Al8W (I4/mmm), ε_biax = +2% in the (001) plane | r²SCAN+rVV10 | density of states within about 0.2 eV of the Fermi energy 0.445 states/eV per atom | elastic strain energy 6.435 meV/atom | average in-plane normal stress (+ tensile, − compressive) 2.913 GPa
Ca3WO6 (P21/c), +1% biaxial strain in the (100) plane | hybrid DFT (HSE06) | first-shell W bond distance (max.) 1.934 Å | (100) out-of-plane strain -0.712 %
Ge2H6O2S (Cmcm) | G0W0+BSE | binding energy Eb of the lowest-energy direct exciton 1.183 eV | energy of the lowest optically active exciton 4.629 eV | n(589 nm) with excitonic effects 1.771
YScN2 (C2/m) | hybrid DFT (HSE06) | calculated electronic band gap 1.0 eV
TiW2Mn (P4/nmm), +1.2% biaxial strain in the (001) plane | LAK | V/N 15 Å^3/atom
CoKBr3 (P6_3/mmc), ferromagnetic (0001) planes stacked antiferromagnetically | PBEsol+SOC | magnetization M 0.0 μB/atom
C50H48N6S2 (P-1) | r²SCAN+D3(BJ) (remark: doubtful: the cell isn't fully relaxed) | V/N 10 Å^3/atom
HfCe2O6 (P-3m1), -3% [0001] uniaxial strain, lateral dimensions fixed | DFT (r2SCAN) | mean nearest-neighbor separation 2.213 Å | shortest O–neighbor distance in the first coordination shell 2.077 Å | first-shell O bond distance (max.) 2.680 Å
In2Cu2AgNi (P3m1) | DFT (r2SCAN) | density of states within about 0.2 eV of the Fermi energy 0.292 states/eV per atom | G_Hill 38.93 GPa | Hill-averaged Young's modulus 105.1 GPa | C11 195.2 GPa | C12 102.7 GPa | C13 62.21 GPa
ε-Fe3C, -2.25% (0001) biaxial strain, out-of-plane dimension fixed | DFT-PBEsol | magnetization M 1.3 μB/atom [observed: unstrained Fe3C (cementite, Pnma): saturation moment per atom = 1.2 μB (291 K, average per Fe atom at 18 C)]
ZnFe2O4 (I41/amd) | DFT-PBEsol | optical reflectivity at a wavelength of 589 nm 16.01 % | index of refraction n for 589 nm light 2.250 | extinction coefficient k at 589 nm 0.392 | index of refraction n for 193 nm light 1.132 | extinction coefficient k at 193 nm 1.035 [observed: ZnFe2O4 (franklinite, Fd-3m): refractive index = 2.36 (at 589 nm)]
Co8Al (I4/mmm), spins ferromagnetic | DFT (r2SCAN) | V/N 11 Å^3/atom
K3SiCl7 (P4/mbm) | SevenNet-l3i5 (machine-learned potential) | formation energy -1.6 eV per atom
C6H4Te4 (P21/c) | HSE06+D3 | avg. NN distance at the Te site (2 neighbors) 2.093 Å
GaIn4PAs4 (Imm2) | DFT-PBEsol | G_Hill 29.80 GPa | Hill-averaged Young's modulus 76.62 GPa | Poisson's ratio (Voigt–Reuss–Hill average) 0.286 | empirical Vickers hardness estimate 4.500 GPa | longitudinal sound velocity vl (polycrystalline) 4.290 km/s | transverse wave speed cT in a polycrystalline solid 2.350 km/s
MoAs2 (C2/m), ε_biax = +3.6% in the (001) plane | r²SCAN+rVV10 | density of states within about 0.2 eV of the Fermi energy 0.452 states/eV per atom
Al4RuPt2 (R3m) | MACE-MPA-0 (machine-learned potential) | C44 50.05 GPa | Poisson's ratio (Voigt–Reuss–Hill average) 0.341 | longitudinal sound velocity vl (polycrystalline) 4.815 km/s | transverse wave speed cT in a polycrystalline solid 2.368 km/s | Debye temperature ΘD from the average sound velocity 318.8 K
Eu3SnSeTe3 (R3m) | hybrid DFT (HSE06) | maximum atom-resolved spin moment 6.968 μ_B
Ga4ZnLiCo6 (I4/mmm), ε_biax = +1% in the (100) plane | DFT-PBEsol | V/N 11 Å^3/atom
BiSe2 (R-3m) | HSE06+D3(BJ) | calculated electronic band gap 0.0 eV
LiCsO2 (C2/c) | DFT (LDA) | electron effective mass 1.00 m_0
PbGe3Te4 (R3m), at 3 GPa | DFT-PBEsol | calculated electronic band gap 0.3 eV
Al7P4Sb3 (R3), ε_biax = -2% in the (11-20) plane | SG4 | harmonic mean of the directional hole effective masses 0.313 m_0
Mo4S6TeSe (Pm) | vdW-DF2 (remark: doubtful: it includes the strain energy of another functional's geometry) | formation energy -0.7 eV per atom
PbInLuCl6 (P312) | SevenNet-0 (machine-learned potential) | C44 5.58 GPa | Poisson's ratio (Voigt–Reuss–Hill average) 0.391 | longitudinal sound velocity vl (polycrystalline) 2.423 km/s | transverse wave speed cT in a polycrystalline solid 1.024 km/s | Debye temperature ΘD from the average sound velocity 106.2 K
PtMoTiSi3 (Amm2), +2.4% [001] uniaxial strain, lateral dimensions fixed | mBEEF | density of states within about 0.2 eV of the Fermi energy 0.539 states/eV per atom
ScInN2 (Cm) | B3LYP | calculated direct gap Eg,dir 2.466 eV
InKI3 (R3) | GW (G0W0@r²SCAN) | calculated electronic band gap 2.1 eV
Sr3Mn2FeO9 (P3m1) | PBEsol+DMFT | largest lasting magnetic moment of any d shell in the paramagnetic regime 3.530 μ_B | maximum short-time (τ = 0) d-shell moment 3.714 μ_B
FeInI3 (C2/m) | r²SCAN+rVV10 | maximum atom-resolved spin moment 3.436 μ_B
Pd8LuLa3Cd4 (R-3m) | DFT-PBEsol | calculated electronic band gap 0.0 eV
Cs2NaMnH6 (P-3m1), spins parallel | BLYP | V/N 21 Å^3/atom